otherwise clean Si0.5Ge0.5(001)-2×1, strained to the lattice of Si (−2.0%), reaction In(CH3)2* → InCH3* + CH3* (decomposition of an adsorbed fragment; the group's CH3 moves to a surface Si atom that is three or more bonds from its site, and its In atom bonds to a surface Si atom that is two bonds from its site) at the two atoms of one dimer (Si-In(CH3)2 and Si-CH3), 2.36 nm² cell / r2SCAN+rVV10 (remark: a state with two lone dangling bonds may have a lower, spin-polarized form; one random arrangement of the alloy) / bond distance of the new C-Si bond in the product state 1.88 angstrom / bond distance of the new In-Si bond in the product state 2.65 angstrom